[RPBE ΔSCF on r²SCAN+rVV10 geometries] (2×2)-O/Ru(0001) (0.25 ML, hcp hollow), Cl atom (bonded to Si, and to Ru of the surface) of intact adsorbed SiCl4, adsorbed at a surface density of 0.99 × 10¹⁴ per cm² (remark: its lab check passed, but had no case like this; at best metastable, as a reacted form is lower): BE(Cl 2p3/2) relative to the Fermi edge with single-line experimental calibration = 200.19 eV
[r²SCAN ΔSCF on r²SCAN+rVV10 geometries] amorphous HfO2 with 6.7 OH per nm², Cl atom (in C3H7Cl2Si; bonded to Si; one of 2 alike) of reacted Si(nPr)Cl3 (split into C3H7Cl2Si (on O) and Cl (on Hf)), coverage 0.84 per nm² (remark: its lab check passed, but had no case like this; one small patch, and a learned potential made the glass; other products may be lower): EB(Cl 2p3/2) (adsorbate-free surface E_vac = 0, calibrated to one experimental line) = 204.60 eV
[r²SCAN ΔSCF on r²SCAN+rVV10 geometries] α-cristobalite SiO2(101) surface with 4.9 single silanol groups per nm², Cl atom (in Cl3MoO; bonded to Mo; one of 3 alike) of the adsorbed product of the step O-H* + MoOCl4 → O-MoOCl3* + HCl, adsorbed at a surface density of 0.61 × 10¹⁴ per cm² (remark: its lab check passed, but had no case like this; the product may have lower forms; less sure, as electrons probably drifted into a level that the hole pulls down): EB(Cl 2p3/2) (adsorbate-free surface E_vac = 0, calibrated to one experimental line) = 205.25 eV
[HSE06 ΔSCF on r²SCAN+rVV10 geometries] non-crystalline Al2O3 carrying 7.2 fluorine atoms per nm² of surface, Cl atom (in Cl3Hf; bonded to Hf; Cl-Hf 2.33 Å) of reacted HfCl4 (split into Cl3Hf (on F and O) and Cl (on Al)), adsorbed at a surface density of 0.90 × 10¹⁴ per cm² (remark: its lab check passed, but had no case like this; one small patch, and a learned potential made the glass; the surface is metastable, as it has a lower form; other products may be lower): EB(Cl 2p3/2) (adsorbate-free surface E_vac = 0, calibrated to one experimental line) = 205.35 eV
[HSE06 ΔSCF on r²SCAN+rVV10 geometries] bare Si(100) in the p(2×2) buckled-dimer reconstruction, Cl atom (bonded to P; one of 3 alike) of intact adsorbed PCl3, adsorbed at a surface density of 0.85 × 10¹⁴ per cm² (remark: its lab check passed, but had no case like this; at best metastable, as a reacted form is lower; less sure, as electrons probably drifted into a level that the hole pulls down): EB(Cl 2p3/2) (adsorbate-free surface E_vac = 0, calibrated to one experimental line) = 205.32 eV